Calculated properties

| Crystal | Space group | Case | Functional | Closest C-Rh contact [Å] |
|---|---|---|---|---|
| cubic Rh | Fm-3m | interstitial C paired with Al substituting for Rh, supercell of 108 sites, pair distance 2.17 Å, 4 shared host neighbours, C with 5 neighbouring Rh | r2SCAN | 1.93 |